hexagonal Hf2CrB6 [P6/mmm] by r²SCAN -> reflectance at 450 nm 46 %, reflectance at 550 nm 44 %, reflectance at 633 nm 45 %, reflectance at 650 nm 46 %
Ca4BiAs2 [I-42d] by r²SCAN+rVV10 -> reflectance at 450 nm 38 %, reflectance at 550 nm 29 %, reflectance at 633 nm 19 %, reflectance at 650 nm 18 %
tetragonal Ba2IrInN [P4/mmm] by r²SCAN+rVV10 -> reflectance at 450 nm 46 %, reflectance at 550 nm 46 %, reflectance at 633 nm 58 %, reflectance at 650 nm 60 %
tetragonal Y3MgAl2 [P4/mmm] by r²SCAN -> reflectance at 450 nm 56 %, reflectance at 550 nm 60 %, reflectance at 633 nm 59 %, reflectance at 650 nm 60 %
hexagonal Mg2TaAlB8 [P6/mmm] by r²SCAN -> reflectance at 450 nm 39 %, reflectance at 550 nm 44 %, reflectance at 633 nm 49 %, reflectance at 650 nm 50 %
hexagonal HfZrBiAs [P6_3mc] by r²SCAN -> reflectance at 450 nm 50 %, reflectance at 550 nm 44 %, reflectance at 633 nm 45 %, reflectance at 650 nm 44 %
tetragonal Sc2Al [I4/mmm] by r²SCAN -> reflectance at 450 nm 44 %, reflectance at 550 nm 48 %, reflectance at 633 nm 62 %, reflectance at 650 nm 63 %
monoclinic Tl6Te3S [C2/m] by r²SCAN+rVV10 -> reflectance at 450 nm 51 %, reflectance at 550 nm 51 %, reflectance at 633 nm 47 %, reflectance at 650 nm 47 %
tetragonal Fe5Co [P4/mmm] by r²SCAN -> reflectance at 450 nm 49 %, reflectance at 550 nm 52 %, reflectance at 633 nm 55 %, reflectance at 650 nm 55 %
cubic SrPt6P2 [Pa-3] by r²SCAN -> reflectance at 450 nm 47 %, reflectance at 550 nm 48 %, reflectance at 633 nm 55 %, reflectance at 650 nm 55 %
VCrPd [P4/nmm] by r²SCAN -> reflectance at 450 nm 55 %, reflectance at 550 nm 58 %, reflectance at 633 nm 58 %, reflectance at 650 nm 58 %
tetragonal La2Pt3AuSn4 [P-4m2] by r²SCAN -> reflectance at 450 nm 39 %, reflectance at 550 nm 51 %, reflectance at 633 nm 51 %, reflectance at 650 nm 51 %